Calculated properties

1. (100) HfF4, ligand transfer F* + SnCl4 → Cl* + SnFCl3, which hands Cl to a top Hf atom (originally bonded to 6 F), 1.52 nm² surface cell: r2SCAN+rVV10 (remark: not checked against measurements) adsorption energy of the unreacted molecule (negative = exothermic) -0.80 eV, energy of the separated products relative to the separated reactants 0.56 eV, energy of the adsorbed product state with respect to the separated reactants -0.43 eV, ΔE_des of the gaseous product 0.99 eV
2. α-cristobalite SiO2(101) with a single-silanol surface concentration of 4.9 × 10¹⁴ cm⁻², reaction O-BCl2* + N2H4 → O-BCl(NHNH2)* + HCl (co-reactant's ligand exchange; following O-H* + BCl3 → O-BCl2* + HCl; the grafted B is bonded to one O of the surface), 1.63 nm² supercell: r2SCAN+rVV10 zero-point energy correction to the adsorption energy before reaction 0.14 eV, reaction zero-point energy change ΔZPE (infinitely separated reactants to infinitely separated products) -0.07 eV
3. near-interface V_O, SiO2 on Si-strained Si0.75Ge0.25(001), 0.9 Å into the Si0.75Ge0.25 from interface 1, total charge 0, reaction: among the atoms of Si-Si + NH3, a step that breaks N-H and forms Si-H: RPBE (remark: one path at one site in one model; not checked against measurements) E_IS relative to neutral site + NH3(g) 0.45 eV, FS energy referenced to the separated reactants, neutral site and gas-phase NH3 0.38 eV
4. ZnO in the NaCl (B1) structure with 8.33% scandium on the metal sites and compensating metal vacancies on 4.17% of them, fully relaxed, single Zn42Sc4O48 SQS: DFT-LDA (remark: the same calculation in r2SCAN+rVV10 missed its lab check) total energy relative to the wurtzite structure 109.2 meV per formula unit
5. slab model of the tetragonal HfO2 (001) surface (P42/nmc, free-standing, 2 cation layers), indexed with a = 3.6 Å, b = 3.6 Å, c = 5.2 Å, coverage of 2 H2O per 25 Å² on each surface: HSE06 on r2SCAN+rVV10 geometries (remark: not checked against measurements; it may have no barrier to the lower form; sensitive to the arrangement of H; only metastable; the k-mesh can miss a band edge) depth of the valence band maximum below the higher of the two surface vacuum levels 6.34 eV, ionization energy of the surface with the lower vacuum level 5.83 eV, χ (face with higher E_vac) 1.17 eV, electron affinity χ at the face with the lower vacuum level 0.65 eV
6. wurtzite GaN (P63mc), Sn on Ga's site next to a vacancy of Ga, charge +1, spin 3/2, about Cs symmetry, nucleus: Ga with 4 N at 1.93 to 1.94 Å, 1.94 Å from the atom with the most spin, mean of 2 alike: PBEsol on HSE06 geometries (remark: the ground state is unsure) ⁶⁹Ga quadrupolar coupling constant C_Q 7.62 MHz, Voronoi atomic spin population ρ 0.002 electrons
7. RhSi (No. 62), Ti dissolved, Δμ_i ≤ 0 and vacancy E_f ≥ 0 as the only bounds on the rich limits, no limits from other compounds: optB86b-vdW on r2SCAN geometries (remark: the same calculation in r2SCAN missed its lab check; this route is in doubt) Rh-rich equilibrium activation enthalpy of diffusion via V_Rh, with its most stable site as the zero of energy 6.96 eV, activation energy for Rh-vacancy-mediated diffusion at equilibrium under Si-rich conditions, referenced to the most stable site 3.83 eV
8. Ta2AlC (P63/mmc), In migration by the vacancy mechanism, on Al's site, paired with a vacancy of Al: PBEsol on r2SCAN geometries (remark: not checked against measurements; activation energies built on it missed their lab check) activation energy for migration within the (001) plane 0.68 eV, energy of the highest solute–vacancy exchange transition state above the lowest-energy solute–vacancy pair 0.59 eV
9. HF2⁻-induced splitting of the Ga–O bond in a water-solvated gallium silicate cluster (Ga(OH)2(H2O)-OSi(OH)3), 3 added explicit waters, c(etchant) = 1 mol/L, via initial addition of the new group to the metal: r2SCAN-D4/SMD//B3LYP-D4 (remark: this method missed its lab check; includes the metal's uptake of water; the metal may hold too few waters; forms with a further bridge, which can be much lower, were left out) G_rel of the 3rd TS (H transfer, T = 25 °C, zero at separated reactants) -36.7 kJ mol⁻¹
10. Mg3CdTe4 (No. 215), Re at the Cd position (ReCd), alloy with ordered site occupancies: DD-RSH-CAM (remark: spin-orbit coupling matters here, and is left out; less sure for a partly filled d or f shell) (2+/1+) level relative to the valence band maximum 0.41 eV, (2+/1+) level's depth below the conduction band minimum 2.94 eV, (1+/0) level relative to the valence band maximum 0.96 eV, donor ionization energy (1+/0) 2.40 eV
11. amorphous Al2O3 with 7.2 F atoms/nm², O atom (bonded to C) of intact adsorbed CO2, adsorbed at an areal density of 0.90/nm²: r2SCAN ΔSCF on r2SCAN+rVV10 geometries (remark: not checked against measurements; one small patch, and a learned potential made the glass; the surface is metastable, as it has a lower form; less sure, as electrons probably drifted into a level that the hole pulls down) O 1s core-electron binding energy shift (ΔCEBE) relative to O bound to C in an isolated CO2 molecule 0.93 eV, final-state relaxation contribution to the O 1s chemical shift from oxygen bonded to carbon in the free CO2 molecule -1.07 eV
12. a-InGaZnO (In:Ga:Zn = 10:1:1), H atom (neighbours Zn at 1.65 Å (which has 3 O), In at 1.99 Å (5 O); nearest O at 2.65 and 2.68 Å) at an O vacancy holding one H (charge -1; as H on metal; the missing O was bonded to 3 In and 1 Zn; nearest metals In at 2.1 Å, In at 2.1 Å, Zn at 2.2 Å, In at 2.6 Å and Zn at 3.7 Å): r2SCAN meta-GGA (remark: such values missed their lab check, which had only other elements; a learned potential made the glass; it may ionize in a larger cell; metals trap two of the electrons, and in HSE06 such forms are almost never as stable as charge +1) nuclear quadrupole coupling constant C_Q of ²H 0.058 MHz, quadrupole asymmetry parameter η 0.40
13. interstitial H near the interface of SiO2 on Ge(001), 4.2 Å into the Ge from interface 2, bonded to 2 Ge at charge +1, bonded to 1 Ge at charge -1: r2SCAN meta-GGA (remark: one site in one model; its depth differs with its charge; the same calculation in HSE06 missed its lab check) effective Hubbard correlation energy U of the defect at charge 0 0.01 eV
14. Si diffusion along the Σ5 (001) twist grain boundary in fcc Ir: GGA-PBEsol (remark: the same calculation in r2SCAN missed its lab check; may depend on the cell's width) activation energy in the easiest direction minus the bulk value -1.31 eV, lowest grain-boundary diffusion activation energy relative to bulk, including the segregation energy -2.07 eV
15. an SnS-type monolayer of PbGeS2 (Ge and S above, Pb and S below), uniform polarization reversal at fixed lattice: r2SCAN meta-GGA (remark: not checked against measurements) polarization switching barrier 263.37 meV per 4-atom cell
16. Mg₁ on bare wurtzite ZnO(10-10): r2SCAN+rVV10 minimum adatom–O distance at the TS of the lowest-barrier hop 1.93 Å, Δz from the clean surface's topmost atom, at the saddle point of the hop with the lowest activation energy 1.48 Å, net atomic charge from Bader analysis at the saddle of the easiest hop 1.09 e, size of the adatom's Hirshfeld spin moment at the activated state of the easiest hop 0.00 Bohr magnetons